DFT results

Compound, Space group, Method, Remark, Formation energy [eV per atom]
GaNaSe2O8, "C2/m, monoclinic", DFT-HSE06, -, -1.10
MoPt3, P4/mmm, DFT-HSE06, doubtful: it includes the strain energy of another functional's geometry, -0.30
RbKTl2Br3Cl, Pm, DFT-PBEsol, -, -1.39
B4AlP3As2, "R3m, rhombohedral", PET-MAD-S 1.6 (machine-learned potential), -, -0.23
Rh2HgO4, "Fd-3m, cubic", DFT-PBEsol, -, -0.66
In3GaAs2Sb2, Pmm2, DFT-PBEsol, -, -0.12
W3MoC4, Cmm2, DFT-r2SCAN, -, -0.23
Bi2Ba3, "P-3m1, trigonal", DFT-HSE06, -, -1.10
Hg2Pb2S3Se, "R-3m, rhombohedral", DFT-r2SCAN, -, -0.37
Ti4C2GeZn, "P-6m2, hexagonal", SCAN, doubtful: it includes the strain energy of another functional's geometry, -0.80
FeCuP, P4/nmm, DFT-HSE06, -, 0.07
InZnAgBa, "R3m, rhombohedral", DFT-r2SCAN, -, -0.29
Sn3C2Si3, P3m1, DFT-PBEsol, -, 0.19
beryllium selenide (BeSe), "P42/mnm, tetragonal", WC, -, -0.76
Pt2CdMgO6, "R3, rhombohedral", DFT-PBEsol, -, -1.07
Cr2NbC2, "R-3m, rhombohedral", DFT-r2SCAN, -, -0.11